rev-vdW-DF2 run on surface reaction Ru(CH2CHCH2)2* + H* ⟶ Ru(CH2CHCH2)* + CH3CHCH2* on the Ru(0001) slab (remark: the barrier may be far too high, as the path may not begin at the reactant's lowest pose) finished: Ru-C distance in the transition state (breaking bond) = 2.37 Å, C-H distance in the transition state (forming bond) = 1.48 Å, magnitude of the transition state's imaginary frequency (rigid slab) = 930 cm-1, net Bader charge on the adsorbate in the transition state = -0.24 e, zero-point correction to the forward barrier = 0.06 eV